formula & symmetry & theory & remark & ΔH$_{mix}$ relative to AuF$_2$ (Cmce) and CuF$_2$ (Cmce) [meV/atom] \\
\hline
CuAuF$_4$ & C2/m, No. 12 & HSE06+D3(BJ) & doubtful: the cell and its end members may not have kept one structure & -31.04 \\